Computed values

Within PBEsol, Li substituting for Ru in Ru2Al3 (space group I4/mmm) (1 in 18) is found to have an electronic density of states near the Fermi level (within about 0.4 eV) of 0.316 states/eV per atom. CrAl (space group Imma, no. 74) was studied in HSE06, where its electronic density of states near the Fermi level (within about 0.4 eV) equals 0.645 states/eV per atom. Within PBEsol, TaCo2Cu (space group Fm-3m, no. 225) is found to have an electronic density of states near the Fermi level (within about 0.4 eV) of 0.534 states/eV per atom. A neutral tungsten vacancy in NbVW (space group Imma, no. 74) (periodic cell with 36 atoms) was studied in rev-vdW-DF2, where its electronic density of states near the Fermi level (within about 0.4 eV) equals 0.803 states/eV per atom.